DFT results

monoclinic ZrO2 (P21/c), interstitial Zr, charge +3, spin 1/2, about C1 symmetry, nucleus: Zr with 7 O at 2.01 to 2.36 Å and 1 Zr at 2.57 Å, 2.57 Å from the atom with the most spin by hybrid DFT (HSE06) (remark: not checked against measurements) -> quadrupole coupling eQVzz/h of ⁹¹Zr 37.0 MHz, field-gradient asymmetry η 0.15
HfZrO₄ (hafnium zirconate) (Pc, No. 7), N interstitial (Nᵢ), polar orthorhombic phase, Hf and Zr in alternate (001) planes, charge 0, spin 1/2, about C1 symmetry, nucleus: Zr with 7 O at 2.02 to 2.25 Å and 1 N at 2.89 Å, 2.89 Å from the atom with the most spin by DD-PBE0 on HSE06 geometries -> quadrupole coupling eQVzz/h of ⁹¹Zr -26.0 MHz, net spin on the atom (in its Voronoi cell) 0.009 electrons